Ga2GeBi (I-42d) was studied in r2SCAN+rVV10, where its stiffness coefficient c11 equals 58.7 GPa, its stiffness coefficient c12 equals 50.0 GPa, its stiffness coefficient c13 equals 50.0 GPa, its stiffness coefficient c33 equals 59.8 GPa, its stiffness coefficient c44 equals 15.1 GPa and its stiffness coefficient c66 equals 16.1 GPa.
orthorhombic GdMn2O5 was studied in r2SCAN+U, where its stiffness coefficient c11 equals 206 GPa, its stiffness coefficient c12 equals 110 GPa, its stiffness coefficient c13 equals 119 GPa, its stiffness coefficient c22 equals 362 GPa, its stiffness coefficient c23 equals 119 GPa and its stiffness coefficient c33 equals 350 GPa.
Ag2GaSbS4 (Pmn21) was studied in DFT-r2SCAN, where its stiffness coefficient c44 equals 7.2 GPa, its stiffness coefficient c55 equals 16.4 GPa and its stiffness coefficient c66 equals 14.4 GPa.
Within r2SCAN+rVV10, C18H8B2N4O4 (P-1) is found to have a stiffness coefficient c44 of 9.3 GPa, a stiffness coefficient c55 of 7.4 GPa, a stiffness coefficient c66 of 7.4 GPa, a stiffness coefficient c14 of -2.1 GPa, a stiffness coefficient c15 of 6.3 GPa and a stiffness coefficient c16 of 0.7 GPa.
γ-MnS (P63mc) was studied in DFT-r2SCAN, where its stiffness coefficient c11 equals 82.4 GPa, its stiffness coefficient c12 equals 47.4 GPa, its stiffness coefficient c13 equals 45.9 GPa, its stiffness coefficient c33 equals 98.4 GPa and its stiffness coefficient c44 equals 15.2 GPa.
Within DFT-r2SCAN, HfAg5 (C2/m) is found to have a stiffness coefficient c11 of 164 GPa, a stiffness coefficient c12 of 110 GPa, a stiffness coefficient c13 of 77.7 GPa, a stiffness coefficient c22 of 133 GPa, a stiffness coefficient c23 of 109 GPa and a stiffness coefficient c33 of 132 GPa.
Nb2Ni3Al (P63/mmc) was studied in DFT-r2SCAN, where its stiffness coefficient c11 equals 329 GPa, its stiffness coefficient c12 equals 115 GPa, its stiffness coefficient c13 equals 138 GPa, its stiffness coefficient c33 equals 337 GPa and its stiffness coefficient c44 equals 85.8 GPa.
Within DFT-r2SCAN, Sr3Al2O5Cl2 (P212121) is found to have a stiffness coefficient c44 of 37.5 GPa, a stiffness coefficient c55 of 36.6 GPa and a stiffness coefficient c66 of 36.1 GPa.